Calculated properties

Within r2SCAN meta-GGA, a Ge vacancy near the interface of SiO2 on relaxed Si0.75Ge0.25(001) (7.9 Å into the Si0.75Ge0.25 from interface 1, at a site bonded to 1 Ge + 3 Si) (remark: one site in one model; not converged with the cell's size; the same calculation in HSE06 missed its lab check) is found to have a transition level above valence band of Si0.75Ge0.25 (-1/-2) of 0.60 eV. Within HSE06 hybrid DFT, a Si dangling bond (backed by one Ge, one O and one Si) with added O near the interface of HfO2/SiO2 on Si0.75Ge0.25(001) strained to Si (0.6 Å into the Si0.75Ge0.25 from interface 1, the upper (001) face of Si0.75Ge0.25 against SiO2) (remark: one site in one model; one charge is only metastable; a lower structure may be missing; the passivant also bonds to other atoms; the defect moves or rebonds away from this site; this method missed its lab check) is found to have a transition level above valence band of Si0.75Ge0.25 (+1/0) of 1.06 eV. a Ge vacancy near the pseudomorphic Si$_{0.75}$Ge$_{0.25}$/Si(001) interface (3.4 Å into the Si0.75Ge0.25 from interface 1, at a site bonded to 2 Ge + 2 Si) was studied in HSE06 hybrid DFT (remark: one site in one model; includes a wider rearrangement of the stack; this method missed its lab check), where its transition level above valence band of Si0.75Ge0.25 (0/-1) equals 0.50 eV, its transition level below conduction band of Si0.75Ge0.25 (0/-1) equals 0.41 eV, its transition level above valence band of Si (0/-1) equals 0.76 eV, its transition level below conduction band of Si (0/-1) equals 0.36 eV, its transition level above valence band of Si0.75Ge0.25 (-1/-2) equals 0.66 eV and its transition level below conduction band of Si0.75Ge0.25 (-1/-2) equals 0.25 eV.